Computed values

We ran r2SCAN on a nearest-neighbor Be(Al)–V(As) pair in aluminum arsenide AlAs (charge -1, Cs symmetry, local vibrational mode: the 2nd highest of 3) and found that its wave number within the harmonic approximation is 546 cm⁻¹ and its harmonic frequency calculated in the 64-atom host supercell with one k-point is 539 cm⁻¹.

When a nearest-neighbor C(O)–Si(Hf) pair in ordered Hf0.5Zr0.5O2 in Pc (polar orthorhombic phase, Hf and Zr in alternate (001) planes, charge +2, at a 4-fold site of O, C1 symmetry, local vibrational mode: the 3rd highest of 3, shared by the defect's Si and C) is calculated with HSE06 at r2SCAN's lattice (remark: its lab check passed, but had no case like this; may lie within the host's longitudinal optical band), the wave number within the harmonic approximation is 857 cm⁻¹.

When a nearest-neighbor C(S)–N(S) pair in 2H-S2W (2H polytype, at the measured lattice, charge -1, C3v symmetry, local vibrational mode: the 3rd highest of 4, 2-fold degenerate) is calculated with HSE06, the wave number within the harmonic approximation is 676 cm⁻¹.

We ran rev-vdW-DF2 on the band of the Si-O stretch of OH bonded to Si (mixed with the bend of OH bonded to Si; motion of the slab's own bonds; 5 modes per cell) at the reacting site before the step O-H* + SiH3(NiPr2) → O-SiH3* + HNiPr2 on α-cristobalite SiO2(101) surface with 4.9 single silanol groups per nm² (cell area 1.6 nm²) (remark: such values missed their lab check in r2SCAN+rVV10) and found that its harmonic vibrational frequency (intensity-weighted average) is 894 cm⁻¹.

When S(Zn) in zinc-blende SZn in F-43m (charge +2, Cs symmetry, further mode above the host's phonon bands: the 5th highest of 7 calculated, largest on an S with 4 Zn as neighbours) is calculated with r2SCAN (remark: the structure may be metastable in r2SCAN; the ground state's spin is unsure; the defect has a further local mode, which wasn't calculated), the wave number within the harmonic approximation is 369 cm⁻¹.

When the band of the antisymmetric deformation of CH3 bonded to N (mixed with the umbrella of CH3 bonded to N; the lower in wavenumber of 2 such; 4 modes per cell) at the reacting site after the step Ta(NMe2)5 → Ta(NMe2)4* + NMe2* on Ru(0001) (clean) (cell area 1.0 nm²) is calculated with rev-vdW-DF2 (remark: such values missed their lab check in r2SCAN+rVV10; the product may have lower forms), the harmonic vibrational frequency (intensity-weighted average) is 1352 cm⁻¹.

When the band of the rock of CH3 bonded to N (mixed with the antisymmetric N-C stretch of CH3 bonded to N; the lower in wavenumber of 2 such; 10 modes per cell) at the reacting site after the step N-H* + Hf(NMe2)4 → N-Hf(NMe2)3* + HNMe2 on β-Si3N4(0001) with 6.0 NH2 and 6.0 NH per nm² (1.5 nm² cell) is calculated with r2SCAN+rVV10 (remark: such values missed their lab check in r2SCAN+rVV10; the product may have lower forms), the harmonic vibrational frequency (intensity-weighted average) is 1119 cm⁻¹ and the harmonic band position after H → D exchange is 910 cm⁻¹.

When a nearest-neighbor Mg(Ga)–Li(i) pair in gallium arsenide GaAs (charge 0, C2v symmetry, local vibrational mode: the highest of 6, shared by the defect's Mg and Li) is calculated with PBEsol at r2SCAN's lattice, the harmonic frequency calculated in the 64-atom host supercell with one k-point is 386 cm⁻¹.